r²SCAN+rVV10 gives Bi3SbTe6 (R3m) an E_f of -0.23 eV per atom. HSE gives LiYSiO4 (Pnma) a calculated smallest direct gap of 6.67 eV and a calculated band gap in the presence of spin-orbit coupling of 6.63 eV.